compound & symmetry & experimental value & functional & result \\
\hline
AlSrBa2O & P4/mmm, No. 123 & - & SevenNet-l3i5 (machine-learned potential) & elastic stiffness coefficient c44 17.90 GPa; ν_VRH 0.277; polycrystalline longitudinal elastic wave velocity vl 3.487 km/s; polycrystalline shear wave velocity 1.938 km/s; Debye temperature derived from elastic moduli 202.4 K \\
NiPdCo & P3m1, No. 156 & - & MACE-MPA-0 (machine-learned potential) & elastic stiffness coefficient c44 59.83 GPa; ν_VRH 0.322 \\
chalcopyrite SnZnAs2 & - & transverse speed of sound 2.49 km/s, Debye temperature 271 K (chalcopyrite) & PET-MAD-S 1.6 (machine-learned potential) & elastic stiffness coefficient c44 43.74 GPa; ν_VRH 0.261; polycrystalline longitudinal elastic wave velocity vl 4.298 km/s; polycrystalline shear wave velocity 2.443 km/s; Debye temperature derived from elastic moduli 275.4 K \\
RhRuZrMg & F-43m, No. 216 & - & PBEsol & elastic stiffness coefficient c44 73.64 GPa; ν_VRH 0.306; polycrystalline longitudinal elastic wave velocity vl 5.614 km/s; polycrystalline shear wave velocity 2.968 km/s; Debye temperature derived from elastic moduli 393.9 K \\
Y2GeCl2 & R-3m, No. 166 & - & SevenNet-0+D3(BJ) (machine-learned potential) & elastic stiffness coefficient c44 13.05 GPa; ν_VRH 0.375 \\
Al2Pd4La & I4/mmm, No. 139 & - & PET-OMat-S (machine-learned potential) & elastic stiffness coefficient c44 27.46 GPa; maximum phonon frequency at Γ (simulation cell) 355.4 cm^-1; ν_VRH 0.374; polycrystalline longitudinal elastic wave velocity vl 4.411 km/s; polycrystalline shear wave velocity 1.979 km/s; Debye temperature derived from elastic moduli 255.4 K \\
GaHg2LiTe4 & I-42m, No. 121 & - & PBEsol & elastic stiffness coefficient c44 18.89 GPa; ν_VRH 0.333; polycrystalline longitudinal elastic wave velocity vl 2.854 km/s; polycrystalline shear wave velocity 1.430 km/s; Debye temperature derived from elastic moduli 150.5 K \\
RbCsH2Cl4 & I422, No. 97 & - & PET-MAD-S 1.6 (machine-learned potential) & elastic stiffness coefficient c44 6.40 GPa; ν_VRH 0.302; polycrystalline longitudinal elastic wave velocity vl 2.919 km/s; polycrystalline shear wave velocity 1.553 km/s; Debye temperature derived from elastic moduli 169.5 K \\
GaIn4As5 & I4/m, No. 87 & - & PET-MAD-S 1.6 (machine-learned potential) & elastic stiffness coefficient c44 24.42 GPa; maximum phonon frequency at Γ (simulation cell) 166.5 cm^-1; ν_VRH 0.279; polycrystalline longitudinal elastic wave velocity vl 4.057 km/s; polycrystalline shear wave velocity 2.247 km/s; Debye temperature derived from elastic moduli 265.1 K \\
GaZn3Pt4 & I4/mmm, No. 139 & - & PET-OMat-S (machine-learned potential) & elastic stiffness coefficient c44 64.67 GPa; ν_VRH 0.339; polycrystalline longitudinal elastic wave velocity vl 4.174 km/s; polycrystalline shear wave velocity 2.059 km/s; Debye temperature derived from elastic moduli 280.8 K \\
SrCaSe4 & P4/nbm & - & PBEsol & elastic stiffness coefficient c44 28.07 GPa; ν_VRH 0.256; polycrystalline longitudinal elastic wave velocity vl 4.246 km/s; polycrystalline shear wave velocity 2.430 km/s; Debye temperature derived from elastic moduli 274.4 K \\
Rh4Sc5La & P4/mmm, No. 123 & - & PBEsol & elastic stiffness coefficient c44 47.72 GPa; ν_VRH 0.304; polycrystalline longitudinal elastic wave velocity vl 4.735 km/s; polycrystalline shear wave velocity 2.513 km/s; Debye temperature derived from elastic moduli 315.9 K \\
MgPd2Cu & Fm-3m & - & PBEsol & elastic stiffness coefficient c44 89.94 GPa; ν_VRH 0.332; polycrystalline longitudinal elastic wave velocity vl 4.892 km/s; polycrystalline shear wave velocity 2.455 km/s; Debye temperature derived from elastic moduli 340.1 K \\
γ-H4NBr & - & - & r2SCAN+D3(BJ) & elastic stiffness coefficient c44 10.64 GPa; ν_VRH 0.236 \\
Ni2NbSi2 & I4/mmm, No. 139 & - & PET-OMat-S (machine-learned potential) & elastic stiffness coefficient c44 89.92 GPa; ν_VRH 0.322; polycrystalline longitudinal elastic wave velocity vl 6.546 km/s; polycrystalline shear wave velocity 3.355 km/s; Debye temperature derived from elastic moduli 476.0 K \\
Ti4CrAlN2 & P-6m2 & - & PET-OMat-S (machine-learned potential) & elastic stiffness coefficient c44 34.68 GPa; ν_VRH 0.393; polycrystalline longitudinal elastic wave velocity vl 6.687 km/s; polycrystalline shear wave velocity 2.811 km/s; Debye temperature derived from elastic moduli 403.8 K \\